Calculated properties

- 4H-SiC (P63mc) with B on 2.08% of the Si sites (1.0×10²¹ cm⁻³), periodic array of neutral dopants, site beside 4 C (hexagonal), at the undoped r2SCAN lattice, site symmetry 3m, no spin-orbit coupling: LAK on r²SCAN geometries (remark: not checked against measurements; another form is close in energy, and other methods may prefer it) number of mobile holes per impurity atom 1
- boron-doped SiGe (F-43m) with a dopant concentration of 2.2×10²⁰ atoms/cm³ (0.926% of the germanium replaced), periodically doped ordered alloy, neutral impurities, r2SCAN cell parameters from before doping, excluding SOC: TASK on r²SCAN geometries (remark: not checked against measurements) number of mobile holes per impurity atom 1
- InP (F-43m) with C on 3.12% of the P sites (6.1×10²⁰ cm⁻³), periodic array of neutral dopants, at the undoped r2SCAN+rVV10 lattice, no spin-orbit coupling: TASK on r²SCAN geometries (remark: not checked against measurements) number of mobile holes per impurity atom 1
- 2H-WSe$_2$ (P63/mmc) with 6.25% of the Se atoms replaced by P (2.0×10²¹ cm⁻³), ordered uncharged dopants in a bulk layered crystal, r2SCAN+rVV10-optimized lattice of the undoped material, spin-orbit effects ignored: LAK on r²SCAN+rVV10 geometries (remark: not checked against measurements) number of mobile holes per impurity atom 1
- carbon-doped GaAs (F-43m) with a dopant concentration of 3.4×10²⁰ atoms/cm³ (1.56% of the arsenic replaced), neutral dopants in a periodic supercell, undoped r2SCAN lattice parameters, without SOC: TASK on r²SCAN geometries (remark: not checked against measurements) number of mobile holes per impurity atom 1
- GaAs (F-43m) with C on 3.7% of the As sites (8.1×10²⁰ cm⁻³), periodic array of neutral dopants, at the undoped r2SCAN lattice, no spin-orbit coupling: HSE06 on r²SCAN geometries (remark: not checked against measurements) number of mobile holes per impurity atom 1, computed bandgap of the undoped material 1.318 eV
- Si$_3$Ge in the P-4m2 structure with 2.08% substitution of Si by B (7.5×10²⁰ cm⁻³), ordered alloy, periodic array of neutral dopants, site beside 4 Si, at the undoped r2SCAN lattice, site symmetry -42m, no spin-orbit coupling: LAK on r²SCAN geometries (remark: not checked against measurements; another form is close in energy, and other methods may prefer it) number of mobile holes per impurity atom 1
- SiGe (F-43m) with Tl on 1.56% of the Ge sites (3.7×10²⁰ cm⁻³), ordered alloy, periodic array of neutral dopants, at the undoped r2SCAN lattice, no spin-orbit coupling: TASK on r²SCAN geometries (remark: not checked against measurements) number of mobile holes per impurity atom 1
- Mo-site-doped 2H-MoSe$_2$ (P63/mmc) with an atomic ratio Nb/(Mo + Nb) of 2% (3.2×10²⁰ cm⁻³), ordered uncharged dopants in a bulk layered crystal, r2SCAN+rVV10-optimized lattice of the undoped material, spin-orbit effects ignored: r²SCAN on r²SCAN+rVV10 geometries (remark: not checked against measurements) number of mobile holes per impurity atom 1
- Si (Fd-3m) with B on 3.12% of the Si sites (1.5×10²¹ cm⁻³), periodic array of neutral dopants, at the undoped r2SCAN lattice, no spin-orbit coupling: r2SCAN meta-GGA (remark: not checked against measurements) number of mobile holes per impurity atom 1
- gallium-doped 3C-SiC (F-43m) with [Ga_Si] = 7.6×10²⁰ cm⁻³ (1.56% of that sublattice), neutral dopants in a periodic supercell, undoped r2SCAN lattice parameters, without SOC: TASK on r²SCAN geometries (remark: not checked against measurements; one dopant per cell can't show mixed charge states) number of mobile holes per impurity atom 1
- Si3Ge (P-4m2) with Al on 3.12% of the Ge sites (3.8×10²⁰ cm⁻³), ordered alloy, periodic array of neutral dopants, at the undoped r2SCAN lattice, no spin-orbit coupling: r2SCAN meta-GGA (remark: not checked against measurements) number of mobile holes per impurity atom 1